β-Si3N4(0001) covered with NH2 (6.0 nm⁻²) and NH (6.0 nm⁻²), band of the antisymmetric N-H stretch of hydrogen-bonded NH2 bonded to Si (one mode per cell) at the reacting site after the step N-H* + Hf(MeCp)2Me(OMe) → N-Hf(MeCp)2(OMe)* + CH4, 1.5 nm² cell / r2SCAN+rVV10 (remark: the product may have lower forms) / mean length of the bonds involved in the stretch 1.011 Å / longitudinal interatomic force constant (Cartesian IFC) of the bond 41.8 eV/Å² / d(H···N) 2.11 Å
HfO2 [Pca21], vacancy of O, charge -1, spin 1/2, on the O site with 4 Hf at a mean 2.18 Å, about C1 symmetry, nucleus: Hf with 6 O at 2.04 to 2.23 Å, 3.38 Å from the atom with the most spin / DD-PBE0 on HSE06 geometries (remark: hardly checked against measurements for such a metal; the electron may be partly the host's own; the orbital term is left out, and may be large; the isotropic part lacks core polarization) / isotropic component of the ¹⁷⁷Hf hyperfine tensor 71.7 MHz / dipolar ¹⁷⁷Hf hyperfine coupling constant T (A∥ = a_iso + 2T) 5.53 MHz
m-HfO2(-111), clean surface, reaction Hf* + 4 CH3COOH(g) → Hf vacancy holding 4 H + Hf(CH3COO)4(g) at a top Hf atom (originally bonded to 6 O), 1.31 nm² cell / rev-vdW-DF2//r2SCAN+rVV10 (remark: r2SCAN+rVV10 missed its lab check on which materials etch; the last uptake includes an O atom's return to its site) / total reaction energy per atom removed -1.90 eV
O vacancy close to the interface between Al2O3 and 4H-SiC(0001), 0.5 Å into the amorphous Al2O3 from interface 2, the C face, (000-1), of 4H-SiC against Al2O3, at a site bonded to 1 Al + 1 C, Fermi level at the VBM of 4H-SiC, against O2 molecules / HISS (remark: one site in one model; includes a wider rearrangement of the stack; the carrier is trapped on other atoms nearby; not converged with the cell's size; not checked against measurements) / E_f (q = -1) 5.12 eV
gaseous VI2 / PBE0-D3(BJ) / r(V-I) between the central atom and the ligand 2.551 Å / partial charge on the central V from IAO population analysis 0.95 e / Bader charge of the central V atom 1.19 e
the reaction CH3CCH* → CH2CCH* + H* on Mo(321) / optB88-vdW//rev-vdW-DF2 (remark: not checked against measurements) / ΔEr (each adsorbed species calculated separately) -0.15 eV
aqueous conversion of [Hf(C2H4NO2)2(OH)2(H2O)] (pentagonal bipyramidal, singlet, ligand bound by 2 amine N and 2 carboxyl O) to [Hf(C2H4NO2)(C2H5NO2)(OH)3(H2O)] (capped octahedral, singlet, ligand bound by 1 amine N and 2 carboxyl O, protonated at amine N), balanced by liquid water; ligand, in any protonation state: glycinate / ωB97M-V/SMD//B3LYP-D4 with 12 explicit outer waters and a learned potential's vibrations (remark: not checked against measurements; unsure by about 10 kJ/mol) / standard free energy change ΔG° at 25 °C 22.0 kJ/mol
reaction of surface-bound MoNI with one hydrogen adatom that leaves MoN and HI adsorbed on the Mo/N-terminated (001) face of beta-phase Mo2N / RPBE//rev-vdW-DF2 (remark: only an estimate, as no saddle converged) / transition-state energy relative to the separately adsorbed reactants 2.75 eV
gaseous (di-sec-butylamino)silane (SiH3(NsBu2)), Si atom (bonded to 3 H and N), isolated molecule / r2SCAN+rVV10 / smallest bonded Si–H distance 1.48 Å / distance from Si to its farthest bonded H neighbor 1.49 Å / Si-N bond distance 1.72 Å
H_O defect, a single H in place of O, in a-InGaZnO4, charge -1, with H bonded to Ga at 1.67 Å, Zn at 1.87 Å, and 2.54 Å from the nearest O / r²SCAN (remark: a learned potential made the glass; this method's wavenumbers just missed their lab check) / highest harmonic wavenumber of H 1451 cm-1 / net atomic charge of H from Bader analysis -0.47 e
7 at.% F-doped silica glass (SiOF) modeled as Si36F8O68, one Kr atom / transition-state theory on r2SCAN+rVV10 (remark: not checked against measurements; the glass is a bond-switching model; uncertain by an order of magnitude or more; a real film may be far more permeable) / log10 P (P in mol m⁻¹ s⁻¹ Pa⁻¹, dilute gas, 200 °C, median of 5 cells) -24.2 / log10 P (P in mol m⁻¹ s⁻¹ Pa⁻¹, dilute gas, 400 °C, median of 5 cells) -21.2 / log10 P (P in mol m⁻¹ s⁻¹ Pa⁻¹, dilute gas, 900 °C, median of 5 cells) -18.2
gaseous PdBr2 / PBE0-D3(BJ) (remark: a ground state's spin is unsure) / dipole moment μ 2.95 D / HOMO energy level -7.64 eV / computed HOMO/LUMO gap, ΔEH-L 2.92 eV / ZPVE 3.9 kJ/mol / standard molar entropy S°_m(298 K) 321 J/(mol K) / harmonic IR peak position of the most intense band 286 cm-1
lone Ni atom on a free-standing graphene membrane with a 21.8° tilt grain boundary consisting of pentagons and heptagons / rev-vdW-DF2 on r2SCAN+rVV10 geometries (remark: not checked against measurements) / cross-layer diffusion barrier starting at the landing site 3.77 eV
ferroelectric LiTaO3 [R3c], ruthenium interstitial defect (Ru_i) / DD-RSH-CAM / d_min(Ru–O), q = +6 1.85 Å / d_min(Ru–O), q = +5 1.91 Å / d_min(Ru–O), q = +4 1.94 Å / d_min(Ru–O), q = +3 1.98 Å / d_min(Ru–O), q = +2 2.06 Å / d_min(Ru–O), q = 0 2.05 Å
Si2ON2 [Cmc21], Nb on Si's site / r²SCAN / d_min(Nb–O), q = -2 1.82 Å / off-center displacement of Nb (charge state -2) 0.73 Å
bixbyite In2O3, indium-site phosphorus (P_In), charge +2, C2 symmetry, atom: the defect's P, with 4 O as neighbours / r²SCAN / maximum eigenvalue of the atom's 3×3 on-site Hessian block (all other atoms frozen) 59.7 eV/Å² / self-force constant along the middle principal axis with the rest of the lattice frozen 48.0 eV/Å² / minimum principal value of the onsite force-constant tensor Φii (all other atoms clamped) 44.7 eV/Å²
BaAg2Sn2 [I4/mmm], r2SCAN structure / HSE06 + Boltzmann transport with a constant relaxation time (remark: the same calculation in r2SCAN missed its lab check on Hall coefficients for a constant mean free path) / ordinary RH (B ∥ a, B → 0, 295 K) 1.92 ×10⁻¹⁰ m³/C / ordinary Hall coefficient R0 in the low-field limit (T = 295 K, H ∥ c, negative for electrons) -0.037 ×10⁻¹⁰ m³/C / ordinary Hall effect (OHE) coefficient averaged over orientations at 295 K (weak field, negative for electrons) 1.27 ×10⁻¹⁰ m³/C
a-InGaZnO (In:Ga:Zn = 1:1:2), Ga atom (bonded to 4 O; 3.00 Å from the defect) at interstitial H (charge -1; as a hydroxyl; nearest metals Zn at 2.4 Å, Ga at 2.6 Å, Ga at 2.7 Å, Zn at 3.0 Å and Ga at 3.0 Å) / HSE06 on r2SCAN geometries (remark: such values missed their lab check; a learned potential made the glass; metals trap two of the electrons, and in HSE06 such forms are almost never as stable as charge +1) / ⁷¹Ga QCC (C_Q) -29.9 MHz
Cl-adsorbed Pd(110) (θ = 4.7 Cl/nm², initially adsorbate-free surface), removal of one surface atom as Pd(g), 0.86 nm² cell / r2SCAN+rVV10 (remark: not checked against measurements; an upper bound; its electronic state is in doubt; r2SCAN+rVV10's magnetism here may be an artefact) / energy cost of removal at the easiest site found, with any ligands abstracted from the surface 4.77 eV
gas-phase dissociative ionization e⁻ + C6H5Br → Ph⁺ + Br + 2 e⁻, parent molecule: bromobenzene / PBE0-D3(BJ)//ωB97X-D3(BJ) / thermochemical threshold at 0 K 11.73 eV
gas-phase reaction ZrI(OMe)3 → Zr(OMe)3 + I / PBE0-D3(BJ) / Zr-L bond length in the reactant (L = leaving ligand, bound through I) 2.777 Å / total Wiberg-Mayer bond index to the leaving ligand 0.88 / inverse compliance constant of the breaking bond 134 N/m / QTAIM charge of the leaving ligand in the reactant -0.65 e / unrelaxed electronic dissociation energy 415 kJ/mol
HO2⁻-mediated Si–H bond oxidation of the Si model cluster Si(SiH3)3–H in water, 3 further explicit waters, etchant at 1 mol/L, multistep oxidation / ωB97M-V/SMD//B3LYP-D4 (remark: this method missed its lab check; the change with temperature is unreliable; probably too high, as this functional overestimates saddles with a long O-O bond) / Gibbs energy of activation at 80 °C taken as the largest increase from the reactants or any preceding minimum 100.3 kJ/mol / decadic logarithm of the Eyring–Polanyi rate per bond in s⁻¹ at 80 °C with etchant at 1 mol dm⁻³ -2.0
β-Ga2O3 (C2/m) with H on 2.78% of the O sites (1.6×10²¹ cm⁻³), periodic array of neutral dopants, site beside 3 Ga (1 of them tetrahedral), at the undoped r2SCAN lattice, site symmetry m, no spin-orbit coupling / TASK on r2SCAN geometries (remark: not checked against measurements; another form is close in energy, and other methods may prefer it) / ΔEV on doping (host-core aligned) -0.048 eV / retained spectral weight at the valence band maximum (VBM) 90 % / VBM weight on H 0.0 % / host-core-aligned shift of the conduction band minimum (CBM) with doping 0.109 eV / unfolded weight at the conduction band edge Ec 93 % / projection of the CBM state onto H 1.4 %
gaseous PF3, name: phosphorus trifluoride / binary-encounter-Bethe (BEB) theory on Hartree-Fock orbitals with an ωB97M-V threshold (remark: not checked against measurements) / σ_ion (total, electron impact, 200 eV) 4.75 Å² / σ_ion (total, electron impact, 500 eV) 3.14 Å² / σ_ion (total, electron impact, 1000 eV) 2.00 Å²